At the PBEsol ΔSCF on r2SCAN+rVV10 geometries level, a C atom (bonded to H and 2 C; one of 3 alike) of intact adsorbed MgCp2 on O-precovered Ru(0001) (0.25 ML, hcp sites, 2×2) (θ = 0.99 nm⁻²) (remark: not checked against measurements; partly dissociated, with a bond stretched by over 18%) shows a core-level C 1s binding-energy shift (relative to C bonded to H, 2 C and Mg in gaseous MgCp2, after adding the adsorbate-free surface's work function) of -1.02 eV.

At the r2SCAN ΔSCF on r2SCAN+rVV10 geometries level, a C atom (bonded to H and 2 O, and to O of the surface) of intact adsorbed HCOOH on clean m-ZrO₂(-111) (θ = 0.75 nm⁻²) (remark: not checked against measurements; at best metastable, as a reacted form is lower) shows a C 1s BE relative to that of C coordinated to H and 2 O in HCOOH vapor of -1.27 eV, an initial-state part of the C 1s shift (relative to C bonded to H and 2 O in gaseous HCOOH) of 1.01 eV and a final-state (screening) part of the C 1s shift (relative to C bonded to H and 2 O in gaseous HCOOH) of -2.28 eV.

According to HSE06 ΔSCF on r2SCAN+rVV10 geometries, a C atom (in C11H24HfN3; bonded to H, 2 C and Hf; one of 5 alike) of reacted HfCp(NMe2)3 (turned into C11H24HfN3 (with H from the slab, on O)) on amorphous SiO2 with 4.1 OH per nm² (coverage 0.69 per nm²) (remark: not checked against measurements; one small patch, and a learned potential made the glass; the surface is metastable, as it has a lower form; other products may be lower) has a C 1s chemical shift ΔE_b against C with H, 2 C and Hf neighbours in HfCp(NMe2)3 vapour of 0.24 eV.

According to PBEsol ΔSCF on r2SCAN+rVV10 geometries, a C atom (in C5H14AlO; bonded to H, O and 2 C) of reacted AlMe2(OiPr) (turned into C5H14AlO (with H from the slab, on O)) on O-terminated TiN(111) (1 ML of O on the sites of the next N layer, with H on one third of the O atoms) (θ = 1.08 nm⁻²) (remark: not checked against measurements; an idealized termination; other products may be lower; the hole is probably overscreened in this small cell) has a core-level C 1s binding-energy shift (relative to C bonded to H, O and 2 C in gaseous AlMe2(OiPr), after adding the adsorbate-free surface's work function) of -0.53 eV.

According to r2SCAN ΔSCF on r2SCAN+rVV10 geometries, a C atom (in C8H10O2Ru; bonded to O and Ru; one of 2 alike) of the adsorbed product of the step Ru(dmbd)(CO)3 → Ru(dmbd)(CO)2* + CO (dmbd = 2,3-dimethylbutadiene) on hydroxylated α-Al₂O₃(0001) slab carrying 15.3 bridging OH groups per square nanometer of surface (θ = 0.73 nm⁻²) (remark: not checked against measurements; the product may have lower forms) has a core-level C 1s binding-energy shift (relative to C bonded to O and Ru in gaseous Ru(dmbd)(CO)3) of -1.54 eV, an initial-state part of the C 1s shift (relative to C bonded to O and Ru in gaseous Ru(dmbd)(CO)3) of -0.71 eV and a final-state (screening) part of the C 1s shift (relative to C bonded to O and Ru in gaseous Ru(dmbd)(CO)3) of -0.83 eV.

According to r2SCAN ΔSCF on r2SCAN+rVV10 geometries, a C atom (bonded to 3 H and C; one of 3 alike) of intact adsorbed tBuCOOH on OH-terminated m-HfO₂(-111) (terminal OH: 2.3 nm⁻², bridging OH: 2.3 nm⁻²) (θ = 0.76 nm⁻²) (remark: not checked against measurements; at best metastable, as a reacted form is lower) has a core-level C 1s binding-energy shift (relative to C bonded to 3 H and C in gaseous tBuCOOH) of -0.75 eV, an initial-state part of the C 1s shift (relative to C bonded to 3 H and C in gaseous tBuCOOH) of 0.34 eV and a final-state (screening) part of the C 1s shift (relative to C bonded to 3 H and C in gaseous tBuCOOH) of -1.09 eV.

According to PBEsol ΔSCF on r2SCAN+rVV10 geometries, a C atom (in CH3; bonded to 3 H, and to 3 Mo of the surface) of reacted SiMe2(NMe2)2 (split into C5H15N2Si (on Mo) and CH3 (on Mo)) on clean Mo(110) surface (θ = 0.89 nm⁻²) (remark: not checked against measurements; other products may be lower) has a binding-energy shift ΔE_B of the C 1s level from that of C bound to 3 H and Si in gaseous (CH3)2Si[N(CH3)2]2 after addition of the adsorbate-free surface's work function φ of -0.50 eV.

According to PBEsol ΔSCF on r2SCAN+rVV10 geometries, a C atom (in a molecule with no bond to the surface; bonded to 3 H and C; one of 2 alike) of intact adsorbed iPrOH on Si(100)-(2×1) with every dimer capped by one OH and one H, the OH groups aligned on one side of the row (θ = 0.85 nm⁻²) (remark: not checked against measurements) has a core-level C 1s binding-energy shift (relative to C bonded to 3 H and C in gaseous iPrOH) of -1.40 eV.

At the RPBE ΔSCF on r2SCAN+rVV10 geometries level, a C atom (in C6H15O3Si; bonded to 3 H and C; one of 3 alike) of reacted Si(OEt)4 (split into C6H15O3Si (on W) and C2H5O (on W)) on clean W(110) surface (θ = 0.88 nm⁻²) (remark: not checked against measurements; other products may be lower) shows a core-level C 1s binding-energy shift (relative to C bonded to 3 H and C in gaseous Si(OEt)4, after adding the adsorbate-free surface's work function) of -0.75 eV.

At the r2SCAN ΔSCF on r2SCAN+rVV10 geometries level, a C atom (in C2H8NSi; bonded to 3 H and N; C-N 1.50 Å) of reacted SiH3(NMe2) (split into C2H8NSi (on O and Zn) and H (on Ga)) on bare amorphous InGaZnO₄ substrate (θ = 0.86 nm⁻²) (remark: not checked against measurements; one small patch, and a learned potential made the glass; other products may be lower) shows a core-level C 1s binding-energy shift (relative to C bonded to 3 H and N in gaseous SiH3(NMe2)) of 0.29 eV, an initial-state part of the C 1s shift (relative to C bonded to 3 H and N in gaseous SiH3(NMe2)) of 1.48 eV and a final-state (screening) part of the C 1s shift (relative to C bonded to 3 H and N in gaseous SiH3(NMe2)) of -1.19 eV.

According to PBEsol ΔSCF on r2SCAN+rVV10 geometries, a C atom (in C3H9Si; bonded to 3 H and Si; one of 3 alike) of reacted SiMe3(NMe2) (split into C3H9Si (on N) and C2H6N (on Ta)) on distorted cubic TaN(100) without adsorbates (θ = 0.65 nm⁻²) (remark: not checked against measurements; the thin slab distorts; the surface is metastable, as it has a lower form; the slab is probably too thin, so it may be 0.4 eV off; other products may be lower) has a C 1s core-level shift vs. C bound to 3 H and Si in gas-phase DMATMS after adding the work function of the adsorbate-free surface of -1.31 eV.

According to r2SCAN ΔSCF on r2SCAN+rVV10 geometries, a C atom (bonded to H and 2 C, and to Co of the surface; C-C 1.42 to 1.44 Å, C-surface Co 2.04 Å; one of 3 alike) of intact adsorbed aniline on bare Co(0001) (coverage 1.19 per nm²) (remark: not checked against measurements) has a C 1s core-level shift relative to C bonded to H and 2 C in gas-phase aniline (heavy-atom neighbors at 1.39 and 1.40 Å), with the work function of the adsorbate-free surface added of -0.38 eV, an initial-state part of the C 1s shift (relative to C bonded to H and 2 C in gaseous aniline, 1.39 and 1.40 Å from its heavy neighbours, after adding the adsorbate-free surface's work function) of 2.39 eV and a final-state (screening) part of the C 1s shift (relative to C bonded to H and 2 C in gaseous aniline, 1.39 and 1.40 Å from its heavy neighbours, after adding the adsorbate-free surface's work function) of -2.77 eV.

According to HSE06 ΔSCF on r2SCAN+rVV10 geometries, a C atom (in C2H5S; bonded to 3 H and C) of reacted EtSH (split into C2H5S (on Zn) and H (on O)) on hydroxylated w-ZnO(0001) with a bridging OH coverage of 5.6 nm⁻² (θ = 0.92 nm⁻²) (remark: not checked against measurements; the slab has an unscreened polarization field; other products may be lower) has a C 1s binding energy shift relative to C bonded to 3 H and C in gas-phase ethanethiol of -2.32 eV.

According to HSE06 ΔSCF on r2SCAN geometries, F at an interstitial site in 4H-silicon carbide (4H polytype, charge -1, atom: C with 4 Si at 1.84 to 1.94 Å and 1 F at 2.29 Å, 2.3 Å from the defect) (remark: such values missed their lab check) has a C 1s binding energy shift with respect to the corresponding site in the pristine bulk of -0.82 eV and a C 1s core-level shift with respect to the site-averaged pristine bulk value of -0.79 eV.

According to r2SCAN ΔSCF on r2SCAN+rVV10 geometries, a C atom (in C2H5Ga; bonded to 2 H, C and Ga) of reacted GaEt3 (split into C2H5Ga (on Ir and O), C2H5 (on O) and C2H5 (on Ir)) on Ir(111) with a quarter monolayer of O adsorbed at fcc hollows in a (2×2) pattern (θ = 0.98 nm⁻²) (remark: not checked against measurements; other products may be lower) has a core-level C 1s binding-energy shift (relative to C bonded to 2 H, C and Ga in gaseous GaEt3, after adding the adsorbate-free surface's work function) of -0.30 eV, an initial-state part of the C 1s shift (relative to C bonded to 2 H, C and Ga in gaseous GaEt3, after adding the adsorbate-free surface's work function) of 1.67 eV and a final-state (screening) part of the C 1s shift (relative to C bonded to 2 H, C and Ga in gaseous GaEt3, after adding the adsorbate-free surface's work function) of -1.97 eV.